A (010) slab of Cu2Ni3Sn2 in Cm, #8 (3.9 Å film) was studied in DFT (PBEsol), where its surface energy σ equals 1.28 J/m^2.
Within DFT (PBEsol), a (101) slab of FeRh5Pt4 in P4/mmm, #123 (10.7 Å film) (remark: not the ground state) is found to have a surface energy σ of 2.55 J/m^2.
A (110) slab of Rb2NaRuF6 in Fm-3m, #225 (12.0 Å film) was studied in SevenNet-0 (machine-learned potential), where its surface energy σ equals 0.36 J/m^2.
A (001) slab of LaAuS2 in Pmma, #51 (17.3 Å film) was studied in r2SCAN+rVV10+SOC (remark: doubtful: it includes the strain energy of another functional's geometry), where its surface energy σ equals 0.48 J/m^2.
Within HISS+SOC, a (10-11) slab of SrCa8Bi6 in R-3, #148 (14.8 Å film) (remark: doubtful: it includes the strain energy of another functional's geometry) is found to have a surface energy σ of 0.60 J/m^2.
A (11-20) slab of GaGeSb in R-3m, #166 (8.4 Å film) was studied in HSE12 (remark: doubtful: it includes the strain energy of another functional's geometry), where its surface energy σ equals 0.75 J/m^2.
Within DFT (PBEsol), a (11-20) slab of RbWCl6 in R-3m, #166 (14.2 Å film) is found to have a surface energy σ of 0.04 J/m^2.
A (110) slab of LiPdH in P4/mmm, #123 (15.6 Å film) was studied in PET-MAD-S 1.6 (machine-learned potential), where its surface energy σ equals 0.94 J/m^2.
A (110) slab of MgZn2Te3 in C222_1, #20 (11.8 Å film) was studied in HISS (remark: doubtful: it includes the strain energy of another functional's geometry), where its surface energy σ equals 0.48 J/m^2.
Within MS-PBEl, a (0001) slab of ScPd2In2 in P-3m1, #164 (10.9 Å film) is found to have a surface energy σ of 0.98 J/m^2.
The (11-20) surface of SrZn2F6 in P-31m (8.0 Å film) was studied in r2SCAN meta-GGA, where its surface energy σ equals 0.63 J/m^2.
Within MACE-MPA-0 (machine-learned potential), a (110) slab of L21 TiFe2Al (8.1 Å film) is found to have a surface energy σ of 2.37 J/m^2.
Within optB88-vdW, a (010) slab of Hf2ZrRhAu2Al3 in Amm2, #38 (17.4 Å film) (remark: doubtful: it includes the strain energy of another functional's geometry) is found to have a surface energy σ of 2.06 J/m^2.
A (11-20) slab of GdPtP in P-6m2, #187 (10.3 Å film) was studied in HSE06 hybrid DFT (remark: doubtful: it includes the strain energy of another functional's geometry), where its surface energy σ equals 1.49 J/m^2.
A (100) slab of InSn3 in I4/mmm, #139 (9.3 Å film) was studied in DFT (PBEsol), where its surface energy σ equals 0.45 J/m^2.
A (0001) slab of Sr3MnN3 in P6_3/m, #176 (13.0 Å film) was studied in vdW-DF (remark: doubtful: it includes the strain energy of another functional's geometry), where its surface energy σ equals 0.72 J/m^2.
A (001) slab of TaPd2 in I4/mmm, #139 (8.4 Å film) was studied in DFT (PBEsol), where its surface energy σ equals 2.35 J/m^2.
Within DFT (PBEsol), a (010) slab of La5NiTe2 in Pbam, #55 (12.5 Å film) is found to have a surface energy σ of 0.82 J/m^2.
Within HSE06 hybrid DFT, a (001) slab of Hf2RuAu6 in C2/m, #12 (12.4 Å film) (remark: doubtful: it includes the strain energy of another functional's geometry) is found to have a surface energy σ of 1.46 J/m^2.
A (11-20) slab of Ni2AuSn2 in P3m1, #156 (4.3 Å film) was studied in r2SCAN meta-GGA, where its surface energy σ equals 0.98 J/m^2.
Within EAM (force field), the (110) surface of TaPt in P4/mmm (13.8 Å film) is found to have a surface energy σ of 1.99 J/m^2.
A (100) slab of Pd8Au in I4/mmm, #139 (4.1 Å film) was studied in HSEsol (remark: doubtful: it includes the strain energy of another functional's geometry), where its surface energy σ equals 1.79 J/m^2.
The (10-10) surface of Pb5SnS4Se2 in P-3m1 (10.9 Å film) was studied in PET-OMat-S (machine-learned potential), where its surface energy σ equals 0.33 J/m^2.
A (110) slab of MnRuIrGe in F-43m, #216 (8.5 Å film) was studied in DFT (PBEsol), where its surface energy σ equals 1.89 J/m^2.